Computed values

Fe$_3$Pd$_2$Pt$_2$Ni$_2$ in Cm, monoclinic | OFR2 (remark: doubtful: it includes the strain energy of another functional's geometry) | enthalpy of mixing ΔH$_{mix}$ from the C2/m end members Fe$_3$Pt$_4$Ni$_2$ and Fe$_3$Pd$_4$Ni$_2$ -8.009 meV per atom